First-principles data

Compound; Functional; Remark; Result
gas-phase reaction Si(NEt2)4 + H2O → Si(NEt2)3(OH) + HNEt2; ωB97M-V//PBE0-D3(BJ); not checked against measurements; "heat of reaction at 298 K (ΔH, negative if exothermic) -39.6 kJ mol⁻¹; reaction Gibbs free energy at 298 K and 1 bar -64 kJ mol⁻¹; reaction Gibbs free energy at 500 K and 1 bar -79 kJ mol⁻¹; reaction Gibbs free energy at 700 K and 1 bar -93 kJ mol⁻¹"
gas-phase reaction AsH2(NEtMe) → AsH + HNEtMe; PBE0-D3(BJ); not checked against measurements; "heat of reaction at 298 K (ΔH, negative if exothermic) 122.8 kJ mol⁻¹; ΔS(298 K, 1 bar) for the reaction 156 J/(mol K)"